First-principles data

cleavage of the CCl₂CCl–Cl bond in gas-phase C₂Cl₄ (parent molecule: tetrachloroethylene) was studied in ωB97M-V//ωB97X-D3(BJ) (remark: not checked against measurements), where its bond strength (BDE, 0 K) equals 3.86 eV.